compound  space group  system  method  remark  result
the reaction Si2H6* → SiH3SiH2* + H* on Rh(211) precovered with 1.7 hfac per nm²  -  1.78 nm² cell, hfac: hexafluoroacetylacetonate  rev-vdW-DF2  this method missed its lab check on clean surfaces' barriers; the layer has a lower arrangement that the search missed; the search may have missed a lower arrangement of the layer; the saddle is mainly another motion than the bond's breaking  E_TS − E(gas-phase reactant) -0.21 eV
amorphous In-Zn oxide (In:Zn = 5:1)  -  O atom (bonded to 4 In; 3.40 Å from the defect) at two interstitial H from a split H2 (charge 0; as one H on metal and a hydroxyl; the metals nearest to either H are In at 1.8 Å, Zn at 2.3 Å, In at 2.6 Å, In at 2.8 Å and In at 3.2 Å)  LAK on r²SCAN geometries  such values missed their lab check; a learned potential made the glass  nuclear quadrupole coupling constant C_Q of ¹⁷O 2.49 MHz
tetragonal rutile SnO₂  -  S dopant on an O site, net spin 1 μB at charge +1 and 0 μB at charge 0  HISS  one charge is never the lowest (negative U); such barriers missed their lab check, and real ones can be far lower  classical electron capture barrier at charge +1 from the configuration coordinate diagram 0.64 eV; ΔE_b for e⁻ capture (Marcus), initial charge state +1 0.55 eV; classical hole capture barrier at charge 0 from the configuration coordinate diagram 0.17 eV; E_b (Marcus), hole capture, q = 0 0.15 eV
pristine (1̄11) facet of m-ZrO₂  -  B atom (bonded to 3 F, and to O of the surface) of intact adsorbed BF3, coverage 0.75 per nm²  PBEsol ΔSCF on r²SCAN+rVV10 geometries  its lab check passed, but had no case like this  E_B(B 1s) (adsorbate-free surface E_vac = 0, calibrated to one experimental line) 198.89 eV
amorphous In-Ga-Zn oxide (In:Ga:Zn = 2:1:2)  -  O atom (bonded to 3 In and 1 Zn at 2.06 to 2.23 Å), defect-free, quenched sample 6  LAK on r²SCAN geometries  such values missed their lab check; a learned potential made the glass  nuclear quadrupole coupling constant C_Q of ¹⁷O -3.23 MHz
amorphous Ga2O3  -  Ga atom (bonded to 4 O; 3.58 Å from the defect) at interstitial H (charge +1; as a hydroxyl; nearest metals Ga at 2.4 Å, Ga at 2.5 Å, Ga at 2.7 Å, Ga at 3.0 Å and Ga at 3.5 Å)  LAK on r²SCAN geometries  such values missed their lab check; a learned potential made the glass; includes a lasting rearrangement of the glass  ⁷¹Ga QCC (C_Q) 15.3 MHz
monoclinic HfO₂  P2₁/c  W dopant on a Hf site adjacent to a Zr dopant on a Hf site, charge 0, spin 1, about C1 symmetry, nucleus: O with 1 Zr at 2.04 Å, 1 W at 2.05 Å and 1 Hf at 2.11 Å, 2.05 Å from the atom with the most spin  r²SCAN on HSE06 geometries  -  C_Q(¹⁷O) -2.69 MHz; integrated spin magnetization in the atom's Voronoi volume 0.086 electrons
pristine Ta(110)  -  ordered monolayer of the thiol C11H22S (R-SH → RS* + ½ H2, R = undec-10-enyl), 4.35 molecules per nm², 1 per cell  rev-vdW-DF2  this kind of calculation missed its lab check  monolayer height, measured from the uncoated surface's highest atom to the molecules' highest atom with H omitted 13.4 Å